According to r²SCAN, monoclinic Ta3CoB4 (space group P21/m) has a volume per atom of 10 Å^3/atom. According to r²SCAN, AgZn5C3 (space group P6mm) has an E_f of 0.1 eV/atom. According to r²SCAN, rhombohedral Zn3In2O4 (space group R-3m) has a volume per atom of 14 Å^3/atom. According to r2SCAN+rVV10, orthorhombic ScTiSbO6 (space group Pbcn) has an E_f of -2.8 eV/atom. At the r²SCAN level, monoclinic Zn3GaN3 (space group P21/c) shows a ρ_calc of 6.29 g/cm3, an energy relative to competing phases of 28 meV atom⁻¹ and an energy of cohesion of 3.27 eV/atom. At the r²SCAN level, Ta5C3 (space group C2/m) shows a ρ_calc of 14.84 g/cm3, an energy relative to competing phases of -2 meV atom⁻¹, an energy of cohesion of 8.54 eV/atom and a total density of states (TDOS) at E_F of 0.22 per eV per atom. At the r²SCAN level, Mo2Mn2ZnAl2B2 (space group Cmmm) shows a net magnetic moment μ of 0.0 μB/atom. At the r2SCAN+rVV10 level, a monoclinic BiMnO3(310) slab (space group Cc) shows a γ_surf of 0.6 J m⁻². At the r²SCAN level, the (110) surface of FePdSi (space group Pnma) shows a γ_surf of 1.6 J m⁻². At the r²SCAN level, Ca3La2MgTa2O12 (space group P1) shows a bulk modulus K of 145 GPa. According to r2SCAN+rVV10, rhombohedral MgAuScSiS4 (space group R-3) has a ρ_calc of 4.48 g/cm3, an energy relative to competing phases of 182 meV atom⁻¹, an energy of cohesion of 4.54 eV/atom and a total density of states (TDOS) at E_F of 0.10 per eV per atom. At the r2SCAN+rVV10 level, rhombohedral Bi2SnTe5 (space group R-3m) shows an E_f of -0.2 eV/atom. At the r2SCAN+U level, tetragonal TiRuIrO6 (space group P42nm) shows a modulus of elasticity in shear of 101 GPa and an elastic modulus (E) of 269 GPa. At the HSE06 level, trigonal K2La4Al3Ta2WO18 (space group P-3) shows a volume per atom of 12 Å^3/atom. According to r2SCAN+U, monoclinic MnFeF5 (space group P21/c) has a modulus of elasticity in shear of 28 GPa and an elastic modulus (E) of 73 GPa. According to r2SCAN+rVV10, BiAlRuTe5 (space group Pmn21) has a calculated energy gap of 0.4 eV. At the r²SCAN level, Y3AlN4 (space group P-421c) shows a net magnetic moment μ of 0.0 μB/atom. According to r²SCAN, trigonal La2Mg3N4 (space group P3m1) has a volume per atom of 15 Å^3/atom. At the r2SCAN+U level, tetragonal MgMnO2 (space group I-42d) shows a calculated minimum direct band gap of 2.37 eV. According to r²SCAN, tetragonal Pt3RhO5 (space group P42/mmc) has a net magnetic moment μ of 0.0 μB/atom. At the r2SCAN+U+rVV10 level, tetragonal Sr4Mn2NCl9 (space group P-421m) shows a calculated energy gap of 1.2 eV. At the HSE06 level, chalcopyrite LiInTe2 (space group I-42d) shows a net magnetic moment μ of 0.0 μB/atom. According to r2SCAN+rVV10, monoclinic Ni6Cu2Ge7Si (space group Pm) has a net magnetic moment μ of 0.0 μB/atom. At the r2SCAN+U level, monoclinic Cu2NiV2O8 (space group C2/m) shows a maximum local magnetic moment of 1.69 μB, a J_s of 0.00 T and an energy of the lowest non-ferromagnetic order relative to the ferromagnetic state of -7 meV per magnetic atom. According to r²SCAN, orthorhombic SnSiO4 (space group Pbcn) has a calculated energy gap of 3.4 eV. At the r2SCAN+rVV10 level, Th3AuAsSe (space group Imm2) shows a volume per atom of 27 Å^3/atom. At the HSE06 level, triclinic Th14Hf7TiO44 (space group P1) shows a calculated minimum direct band gap of 5.27 eV. According to HSE06, Bi14Mo5O36 (space group C2) has a calculated minimum direct band gap of 3.54 eV. According to the learned potential PET-MAD, at its own relaxed structure and not DFT's, trigonal Sc2Se3 (space group P3112) has an equilibrium volume predicted by a machine-learned interatomic potential of 24.11 Å^3/atom, a formation energy from a machine learning potential at its own optimized geometries of -1.939 eV/atom and an energy relative to competing phases from a machine-learning potential at its own optimized geometries of 40 meV atom⁻¹. According to r2SCAN+U, tetragonal Li4Mn8Fe3GaO16 (space group P-4m2) has a bulk modulus K of 100 GPa. According to r2SCAN+rVV10, orthorhombic Na4AlNH4 (space group Cmc21) has a volume per atom of 13 Å^3/atom. According to r²SCAN, monoclinic ZrNb3Mn8 (space group Cm) has a volume per atom of 15 Å^3/atom.